Simulation summary

HSE06 ΔSCF on r²SCAN+rVV10 geometries predicts that a C atom (bonded to F and 2 C, and to Ga of the surface; one of 2 alike) of intact adsorbed hexafluorobutadiene on bare GaN(10-10) (coverage 1.01 per nm²) (remark: its lab check passed, but had no case like this) has a BE(C 1s) relative to E_vac of the surface prior to adsorption (single-line experimental calibration) of 290.96 eV.